Q: What does r2SCAN with spin-orbit coupling give for PbHgSiSe4 [I-4]?
A: The share of the conduction edge's spins on one axis in r2SCAN is 50 % and the valley splitting of the valence edge in r2SCAN is 0.000 meV.

Q: What does r2SCAN with spin-orbit coupling give for CuPt-ordered Ga2AsP [R3m]?
A: The share of the conduction edge's spins on one axis in r2SCAN is 50 %, the overall share of the conduction edge's spins on one axis in r2SCAN is 50 % and the valley splitting of the valence edge in r2SCAN is 0.000 meV.

Q: What does r2SCAN with spin-orbit coupling give for orthorhombic InHSeS [Cmc2$_1$, No. 36]?
A: The share of the conduction edge's spins on one axis in r2SCAN is 77 %, the spin splitting at the conduction edge in r2SCAN is 1 meV, the spin splitting at the valence edge in r2SCAN is 0.000 meV, the linear coefficient of the conduction edge's spin splitting in r2SCAN is 0.21 eV Å and the linear coefficient of the valence edge's spin splitting in r2SCAN is 0.03 eV Å.

Task: estimate the r2SCAN with spin-orbit coupling result for trigonal InPb$_3$S$_3$Br [P3m1, No. 156].
Answer: share of the conduction edge's spins on one axis in r2SCAN 99 %, spin splitting at the conduction edge in r2SCAN 182 meV, share of the valence edge's spins on one axis in r2SCAN 50 %, spin splitting at the valence edge in r2SCAN 17 meV and Rashba coefficient of the conduction edge in r2SCAN 1.92 eV Å

Task: estimate the r2SCAN with spin-orbit coupling result for orthorhombic indium(III) telluride [Imm2, No. 44].
Answer: share of the conduction edge's spins on one axis in r2SCAN 100 %, spin splitting at the conduction edge in r2SCAN 7 meV, share of the valence edge's spins on one axis in r2SCAN 89 %, spin splitting at the valence edge in r2SCAN 7 meV and Rashba coefficient of the conduction edge in r2SCAN 0.50 eV Å

Q: What does r2SCAN with spin-orbit coupling give for rhombohedral InBiSe$_2$I [R3m, No. 160]?
A: The share of the conduction edge's spins on one axis in r2SCAN is 50 %, the spin splitting at the conduction edge in r2SCAN is 313 meV, the share of the valence edge's spins on one axis in r2SCAN is 50 %, the spin splitting at the valence edge in r2SCAN is 62 meV and the linear coefficient of the conduction edge's spin splitting in r2SCAN is 2.67 eV Å.

Q: What does r2SCAN with spin-orbit coupling give for rhombohedral InPb$_3$Se$_3$Cl [R3m, No. 160]?
A: The share of the conduction edge's spins on one axis in r2SCAN is 50 %, the spin splitting at the conduction edge in r2SCAN is 225 meV, the share of the valence edge's spins on one axis in r2SCAN is 50 %, the spin splitting at the valence edge in r2SCAN is 83 meV and the Rashba coefficient of the conduction edge in r2SCAN is 3.10 eV Å.